tetragonal YbNi2As2 (I4/mmm), (100) plane strained biaxially by +2%
functional: LDA
remark: 4f levels left out
calculated band gap: 0.00 eV

Ni3AgCu2Al2 (Pmmm)
functional: LDA
energy of formation: -0.29 eV/atom

tetragonal Sr3Ga2S6 (I4/mmm)
functional: vdW-DF
volume: 25.8 Å³/atom

monoclinic Ba4Sn2Bi5 (P2/m)
functional: HSE06
remark: doubtful: it includes the strain energy of another functional's geometry
energy of formation: -0.75 eV/atom